According to HISS, O vacancy in the vicinity of the a-SiO$_2$/a-Al$_2$O$_3$ interface (d = 1.4 Å from interface 2 into a-SiO$_2$, first shell 1 Al / 1 Si) (remark: one site in one model; a metastable level in HSE06; not converged with the cell's size; the same calculation in HSE06 missed its lab check) has a transition level above valence band of amorphous Al2O3 (+2/+1) of 4.42 eV and a transition level above valence band of amorphous Al2O3 (+1/0) of 3.01 eV. At the B2GP-PLYP-D3(BJ)//ωB97X-D3(BJ) level, the gas-phase dissociative ionization e⁻ + Mg(OH)(OtBu) → Mg(OH) + OtBu⁺ (rearranged) + 2 e⁻ (remark: not checked against measurements) shows a thermochemical threshold energy at 0 K of 9.98 eV.